HSE06 run on cadmium zinc selenide (CdZnSe2) [I-42d], (102) face, outermost layer Se, subsurface Cd2Zn2Se2, from the bulk band edges finished: E_vac − E_CBM = 4.37 eV
r2SCAN run on (100)-oriented intermetallic Mg3PdGa3 surface [C2/m], outermost layer half a layer of Mg, subsurface Pd finished: shift of the outer Mg atoms toward the vacuum, relative to the slab midplane = -0.06 Å
r²SCAN+rVV10 with HSE06 band edges run on Cd2GeSiAs4 [I-4], germanium-on-cadmium antisite defect (GeCd), 2a site at (0, 0, 0) finished: transition level ε(2+/+) measured from the VBM = 0.48 eV, transition level ε(2+/+) measured down from the CBM = 0.53 eV, transition level ε(+/0) measured from the VBM = 0.71 eV, transition level ε(+/0) measured down from the CBM = 0.30 eV
HSE06 run on zinc-blende SiGe, boron replacing silicon adjacent to arsenic replacing silicon (BSi–AsSi), long-range-ordered alloy (remark: As_Si–B_Si(0) can rearrange into a lower defect) finished: magnetic moment (q = 0) = 0 μ_B
r2SCAN run on (100)-oriented Ga(SO4)F surface [P-1], outermost layer half a layer of O, subsurface S, half a layer of O and O finished: specific surface energy = 0.52 J m⁻²
r²SCAN+rVV10 with HSE06 band edges run on Ba2SeS [R-3m], selenium vacancy (VSe) (remark: further charges may be stable) finished: transition level ε(2+/+) measured from the VBM = 1.65 eV, transition level ε(2+/+) measured down from the CBM = 1.25 eV, transition level ε(+/0) measured from the VBM = 2.87 eV, transition level ε(+/0) measured down from the CBM = 0.03 eV
HSE06 run on α-CaAlF5, fluorine self-interstitial (F_i) finished: transition level ε(+/0) measured from the VBM = 0.72 eV, transition level ε(+/0) measured down from the CBM = 8.91 eV, transition level ε(0/−) measured from the VBM = 2.94 eV, transition level ε(0/−) measured down from the CBM = 6.69 eV
r2SCAN run on Hg2ZnS3 [Cmc21], (110) surface, ending in S over HgZnS finished: mean in-plane tensile surface stress = 0.0 N/m